According to the study of adsorption in BEEF-vdW (on RPBE's structures), the BaCrN2(001) surface (P4/nmm) (slab: large) has a BEEF-vdW ensemble spread of the O* binding energy of 0.26 eV.
According to the study of adsorption in BEEF-vdW (on RPBE's structures), the NbPd6In(001) surface (P4/mmm) has a BEEF-vdW ensemble spread of the O* binding energy of 0.22 eV.
According to the study of adsorption in BEEF-vdW (on RPBE's structures), the Mn2Co21B6(111) surface (Fm-3m) has a BEEF-vdW ensemble spread of the O* binding energy of 0.21 eV.
At the the study of adsorption in BEEF-vdW (on RPBE's structures) level, the La5PdSe4(310) surface (I4/m) (slab: large) shows a BEEF-vdW ensemble spread of the O* binding energy of 0.35 eV, a BEEF-vdW uncertainty in the adsorption energy of CO of 0.21 eV and a BEEF-vdW ensemble uncertainty in the adsorption energy difference between O and CO of 0.31 eV.
At the the study of adsorption in BEEF-vdW (on RPBE's structures) level, the (10-11) surface of Mn3CoSi4 (R3) shows a BEEF-vdW ensemble spread of the O* binding energy of 0.22 eV, a BEEF-vdW ensemble spread of the N* binding energy of 0.18 eV and a BEEF-vdW error estimate for the adsorption energy of nitrogen relative to that of oxygen of 0.19 eV.
According to the study of adsorption in BEEF-vdW (on RPBE's structures), the AlB2-type TaB2(0001) surface (slab: large) has a BEEF-vdW ensemble spread of the O* binding energy of 0.31 eV.
According to the study of adsorption in BEEF-vdW (on RPBE's structures), the (112) surface of Mn2Ni5Ge (P4/mmm) has a BEEF-vdW ensemble spread of the O* binding energy of 0.23 eV.
According to the study of adsorption in BEEF-vdW (on RPBE's structures), the FeCoP(210) surface (Pnma) has a BEEF-vdW ensemble spread of the O* binding energy of 0.28 eV.
At the the study of adsorption in BEEF-vdW (on RPBE's structures) level, the Hf3PbN(100) surface (Pm-3m) (slab: large) shows a BEEF-vdW ensemble spread of the O* binding energy of 0.34 eV.
According to the study of adsorption in BEEF-vdW (on RPBE's structures), the TaMoB2(111) surface (Amm2) has a BEEF-vdW ensemble spread of the O* binding energy of 0.19 eV.
According to the study of adsorption in BEEF-vdW (on RPBE's structures), the (111) surface of Fe3In (Pm-3m) has a BEEF-vdW ensemble spread of the O* binding energy of 0.27 eV.
At the the study of adsorption in BEEF-vdW (on RPBE's structures) level, the TiTa3B4(111) surface (Pmm2) (slab: large) shows a BEEF-vdW ensemble spread of the O* binding energy of 0.24 eV.